First-principles data

Formula & Space group & Method & Conduction-band effective mass [m_0] \\
\hline
PbSrHfSnO6 & P4/mmm & vdW-DF-C09 & 0.39 \\
SnZrSr$_2$O$_6$ & P4mm & DFT (PBE) & 0.32 \\